Compound  Case  Functional  Remark  Energy of the crystal that it was cut from relative to the bulk monoclinic (P21/c) phase [meV per cation]
a free-standing (100) film of 8 cation layers cut from tetragonal (P42/nmc) Hf0.5Zr0.5O2  indexed on a 3.6 × 3.6 × 5.2 Å cell, Hf and Zr in alternate planes, with 1 × (3 O replaced by 2 N) on each face per 37 Å² cell  r2SCAN+rVV10  not checked against measurements  94.5
polar o-phase (Pca21) ZrO2 (011) film with 10 layers of metal ions and vacuum on both sides  polar axis c, bare  r2SCAN on r2SCAN+rVV10 geometries  not checked against measurements  50.0